First-principles data

At the RPA (GPAW) level, the O/W(110) adsorption system shows an O adsorption energy (θ = 1/2 → 1 ML) of -3.65 eV.

According to CCSD(T) at the basis limit, the insertion of GeH(NH2) into H3C-SiH3 has an insertion TS energy relative to isolated reactants of 141.34 kJ/mol, a reaction energy E_rxn of -69.81 kJ/mol and a singlet–triplet gap of the inserting species of 192.41 kJ/mol.

According to MP2 (PySCF), the insertion of Al(CH3) into H3Si-PH2 has a BE of the complex of 13.48 kJ/mol, an insertion TS energy relative to isolated reactants of 44.79 kJ/mol and a reaction energy E_rxn of -145.32 kJ/mol.

According to PET-MAD (a learned potential), Al migration along Si⁰–Ge–O (Ge on the Si³⁺ site) at the Si(110)/SiO2 interface (model A, entry 1, Si–Si = 2.33 Å, ∠Si–O–Si = 125°) has a ΔE of the hop of 0.240 eV and a diffusion barrier of 0.408 eV.